Computed values

Compound & Symmetry & Case & Functional & Remark & Result \\
\hline
4H-SiC & - & interstitial F (F$_{i}$), 4H polytype, -1 charge state, free-carrier scattering neglected, directionally averaged & PBEsol (partly with r2SCAN force constants) + T-matrix and Boltzmann transport & the same calculation in r2SCAN missed its lab check on dopants that give free carriers; the defect's scattering is probably a little low; from a small supercell, whose images affect the defect strongly & defect concentration for a 10% reduction in lattice thermal conductivity at 300 K 1.9e+19 cm^-3; defect concentration for a 50% reduction in lattice thermal conductivity at 300 K 2.8e+20 cm^-3 \\
c-BP & - & F-for-P substitution (FP), +1 charge state, 1 unpaired spin, F displaced from the lattice site on relaxation, without phonon-carrier scattering & HSE06 (partly with r2SCAN force constants) + T-matrix and Boltzmann transport & the same calculation in r2SCAN missed its lab check on dopants that give free carriers; leaves out scattering by the defect's spin or reorientation; from a small supercell, whose images affect the defect strongly & defect concentration for a 10% reduction in lattice thermal conductivity at 300 K 1.2e+18 cm^-3; defect concentration for a 50% reduction in lattice thermal conductivity at 300 K 2.1e+19 cm^-3 \\
zinc-blende GaAs & - & interstitial Fe (Fe$_{i}$), neutral defect with 2 unpaired electrons & PBEsol (partly with r2SCAN force constants) + T-matrix and Boltzmann transport & the same calculation in r2SCAN missed its lab check; leaves out scattering by the defect's spin or reorientation & defect concentration for a 10% reduction in lattice thermal conductivity at 300 K 1e+19 cm^-3; defect concentration for a 50% reduction in lattice thermal conductivity at 300 K 2e+20 cm^-3 \\
wurtzite AlN & - & C-for-Al substitution (CAl), q = +1, without phonon-carrier scattering, orientational average & HSE06 (partly with r2SCAN force constants) + T-matrix and Boltzmann transport & the same calculation in r2SCAN missed its lab check on dopants that give free carriers; the defect's scattering is probably a little low & defect concentration for a 10% reduction in lattice thermal conductivity at 300 K 2.1e+19 cm^-3; defect concentration for a 50% reduction in lattice thermal conductivity at 300 K 3.5e+20 cm^-3 \\
cubic AlSb & - & Ge-for-Sb substitution (GeSb), charge state -1, free-carrier scattering neglected & r2SCAN + T-matrix and Boltzmann transport & this method missed its lab check on dopants that give free carriers; the defect's scattering is probably a little low & defect concentration for a 10% reduction in lattice thermal conductivity at 300 K 1.4e+19 cm^-3; defect concentration for a 50% reduction in lattice thermal conductivity at 300 K 2.7e+20 cm^-3 \\
zinc-blende GeSi & F-43m, #216 & Ru-for-Ge substitution (RuGe), ordered structure, neutral charge state & HSE06 (partly with r2SCAN force constants) + T-matrix and Boltzmann transport & the same calculation in r2SCAN missed its lab check; from a small supercell, whose images affect the defect strongly; the real, disordered material conducts heat much less well & defect concentration for a 10% reduction in lattice thermal conductivity at 300 K 1.2e+19 cm^-3; defect concentration for a 50% reduction in lattice thermal conductivity at 300 K 2e+20 cm^-3 \\
tetragonal rutile SnO$_{2}$ & - & C-for-Sn substitution (CSn), charge state 0, off-center C resembling a vacancy-interstitial pair, directional average & r2SCAN + T-matrix and Boltzmann transport & this method missed its lab check & defect concentration for a 10% reduction in lattice thermal conductivity at 300 K 7.5e+18 cm^-3; defect concentration for a 50% reduction in lattice thermal conductivity at 300 K 1e+20 cm^-3 \\
α-Al$_{2}$O$_{3}$ & - & Ag-for-Al substitution (AgAl), charge state -2, off-center Ag, phonon-carrier scattering neglected, directionally averaged & PBEsol (partly with r2SCAN force constants) + T-matrix and Boltzmann transport & the same calculation in r2SCAN missed its lab check on dopants that give free carriers; the defect's scattering is probably a little low; may not be converged in the phonon mesh & defect concentration for a 10% reduction in lattice thermal conductivity at 300 K 1.5e+19 cm^-3; defect concentration for a 50% reduction in lattice thermal conductivity at 300 K 2.4e+20 cm^-3 \\
cubic BAs & F-43m, #216 & S-for-As substitution (SAs), charge state +1, free-carrier scattering neglected & PBEsol (partly with r2SCAN force constants) + T-matrix and Boltzmann transport & the same calculation in r2SCAN missed its lab check on dopants that give free carriers & defect concentration for a 10% reduction in lattice thermal conductivity at 300 K 1.2e+18 cm^-3; defect concentration for a 50% reduction in lattice thermal conductivity at 300 K 1.4e+19 cm^-3 \\
bixbyite In$_{2}$O$_{3}$ & Ia-3, #206 & N-for-O substitution (NO), uncharged, spin magnetic moment 1 μ$_{B}$ & HSE06 (partly with r2SCAN force constants) + T-matrix and Boltzmann transport & the same calculation in r2SCAN missed its lab check; leaves out scattering by the defect's spin or reorientation & defect concentration for a 10% reduction in lattice thermal conductivity at 300 K 2.4e+20 cm^-3 \\
ZnInGaO4 & R3m & Sb on Ga's site, ordered model, charge +2, no free-carrier scattering, averaged over directions & PBEsol (partly with r2SCAN force constants) + T-matrix and Boltzmann transport & the same calculation in r2SCAN missed its lab check on dopants that give free carriers; the defect's scattering is probably a little low; the real, disordered material conducts heat much less well & defect concentration for a 10% reduction in lattice thermal conductivity at 300 K 8.2e+19 cm^-3 \\
monoclinic HfO$_{2}$ & P2$_{1}$/c, #14 & C-for-Hf substitution (CHf), charge state 0, off-center C resembling a vacancy-interstitial pair, directional average & HSE06 (partly with r2SCAN force constants) + T-matrix and Boltzmann transport & the same calculation in r2SCAN missed its lab check; the host's anharmonic force constants fit less well than usual & defect concentration for a 10% reduction in lattice thermal conductivity at 300 K 2.4e+19 cm^-3; defect concentration for a 50% reduction in lattice thermal conductivity at 300 K 3.5e+20 cm^-3 \\
diamond-cubic Ge & Fd-3m & Ga on Ge's site, charge -1, no free-carrier scattering & HSE06 (partly with r2SCAN force constants) + T-matrix and Boltzmann transport & the same calculation in r2SCAN missed its lab check on dopants that give free carriers & defect concentration for a 10% reduction in lattice thermal conductivity at 300 K 1.7e+20 cm^-3 \\
C & Fd-3m, #227 & substitutional K dopant (KC), +1 charge state with 2 unpaired e⁻, excluding scattering by free carriers & r2SCAN + T-matrix and Boltzmann transport & this method missed its lab check on dopants that give free carriers; leaves out scattering by the defect's spin or reorientation & defect concentration for a 10% reduction in lattice thermal conductivity at 300 K 1.3e+18 cm^-3; defect concentration for a 50% reduction in lattice thermal conductivity at 300 K 1.9e+19 cm^-3 \\
diamond cubic Si & - & substitutional Br dopant (BrSi), charge state +1, free-carrier scattering neglected & r2SCAN + T-matrix and Boltzmann transport & this method missed its lab check on dopants that give free carriers; rough, as its electronic state depends on the k-points & defect concentration for a 10% reduction in lattice thermal conductivity at 300 K 2.2e+18 cm^-3; defect concentration for a 50% reduction in lattice thermal conductivity at 300 K 4.9e+19 cm^-3 \\
zinc-blende GaP & - & Sn-for-Ga substitution (SnGa), charge state +1, free-carrier scattering neglected & PBEsol (partly with r2SCAN force constants) + T-matrix and Boltzmann transport & the same calculation in r2SCAN missed its lab check on dopants that give free carriers; the defect's scattering is probably a little low & defect concentration for a 10% reduction in lattice thermal conductivity at 300 K 8.1e+18 cm^-3; defect concentration for a 50% reduction in lattice thermal conductivity at 300 K 1.5e+20 cm^-3 \\
beta-Si$_{3}$N$_{4}$ & - & Mg-for-Si substitution (MgSi), q = -2, without phonon-carrier scattering, orientational average & r2SCAN + T-matrix and Boltzmann transport & this method missed its lab check on dopants that give free carriers; the defect's scattering is probably a little low; this method makes the pure crystal's conductivity far too high; a defect's relative effect may be much too large & defect concentration for a 10% reduction in lattice thermal conductivity at 300 K 7.4e+18 cm^-3; defect concentration for a 50% reduction in lattice thermal conductivity at 300 K 1.2e+20 cm^-3 \\
rock-salt MgO & - & Ca-for-Mg substitution (CaMg), uncharged & PBEsol (partly with r2SCAN force constants) + T-matrix and Boltzmann transport & the same calculation in r2SCAN missed its lab check & defect concentration for a 10% reduction in lattice thermal conductivity at 300 K 8.4e+19 cm^-3 \\
BN & F-43m & interstitial H, neutral, 1 unpaired electron & HSE06 (partly with r2SCAN force constants) + T-matrix and Boltzmann transport & the same calculation in r2SCAN missed its lab check; leaves out scattering by the defect's spin or reorientation; from a small supercell, whose images affect the defect strongly & defect concentration for a 10% reduction in lattice thermal conductivity at 300 K 1.3e+19 cm^-3; defect concentration for a 50% reduction in lattice thermal conductivity at 300 K 2.3e+20 cm^-3 \\
wurtzite GaN & P63mc & Ni on Ga's site, neutral, 3 unpaired electrons, averaged over directions & PBEsol (partly with r2SCAN force constants) + T-matrix and Boltzmann transport & the same calculation in r2SCAN missed its lab check; leaves out scattering by the defect's spin or reorientation & defect concentration for a 10% reduction in lattice thermal conductivity at 300 K 7.1e+19 cm^-3 \\
α-BeO & - & oxygen monovacancy (V_O), q = +2, without phonon-carrier scattering, orientational average & HSE06 (partly with r2SCAN force constants) + T-matrix and Boltzmann transport & the same calculation in r2SCAN missed its lab check on dopants that give free carriers; the defect's scattering is probably a little low; a lower structure may have been missed; this charge state may not be the stable one & defect concentration for a 10% reduction in lattice thermal conductivity at 300 K 6.3e+18 cm^-3; defect concentration for a 50% reduction in lattice thermal conductivity at 300 K 7.4e+19 cm^-3 \\
rutile GeO$_{2}$ & - & Sb-for-Ge substitution (SbGe), q = +1, without phonon-carrier scattering, orientational average & r2SCAN + T-matrix and Boltzmann transport & this method missed its lab check on dopants that give free carriers; the defect's scattering is probably a little low & defect concentration for a 10% reduction in lattice thermal conductivity at 300 K 1.1e+20 cm^-3 \\
zinc-blende AlAs & F-43m & Si on Al's site, charge +1, no free-carrier scattering & r2SCAN + T-matrix and Boltzmann transport & this method missed its lab check on dopants that give free carriers; the defect's scattering is probably a little low & defect concentration for a 10% reduction in lattice thermal conductivity at 300 K 2.7e+19 cm^-3; defect concentration for a 50% reduction in lattice thermal conductivity at 300 K 4.8e+20 cm^-3 \\
zinc-blende AlP & F-43m, #216 & interstitial H (H$_{i}$), charge state +1, free-carrier scattering neglected & PBEsol (partly with r2SCAN force constants) + T-matrix and Boltzmann transport & the same calculation in r2SCAN missed its lab check on dopants that give free carriers; the defect's scattering is probably a little low; rough, as an atom is too loosely held to be harmonic; rough, as it relaxed to another structure than r2SCAN's; that move may be an artifact of one k-point & defect concentration for a 10% reduction in lattice thermal conductivity at 300 K 3e+18 cm^-3; defect concentration for a 50% reduction in lattice thermal conductivity at 300 K 6.4e+19 cm^-3 \\
monoclinic Ga$_{2}$O$_{3}$ & - & As-for-Ga substitution (AsGa), charge-neutral defects at octahedral gallium sites, mean over crystal directions & r2SCAN + T-matrix and Boltzmann transport & this method missed its lab check & defect concentration for a 10% reduction in lattice thermal conductivity at 300 K 8.3e+19 cm^-3 \\
zincite (ZnO) & - & Na-for-Zn substitution (NaZn), q = -1, without phonon-carrier scattering, orientational average & PBEsol (partly with r2SCAN force constants) + T-matrix and Boltzmann transport & the same calculation in r2SCAN missed its lab check on dopants that give free carriers; the defect's scattering is probably a little low & defect concentration for a 10% reduction in lattice thermal conductivity at 300 K 5.3e+19 cm^-3; defect concentration for a 50% reduction in lattice thermal conductivity at 300 K 6.6e+20 cm^-3 \\
cubic InAs & F-43m, #216 & interstitial Li (Li$_{i}$), charge state +1, free-carrier scattering neglected & PBEsol (partly with r2SCAN force constants) + T-matrix and Boltzmann transport & the same calculation in r2SCAN missed its lab check on dopants that give free carriers; the defect's scattering is probably a little low; the host's gap nearly or wholly closes in this functional & defect concentration for a 10% reduction in lattice thermal conductivity at 300 K 3.9e+19 cm^-3; defect concentration for a 50% reduction in lattice thermal conductivity at 300 K 9.7e+20 cm^-3 \\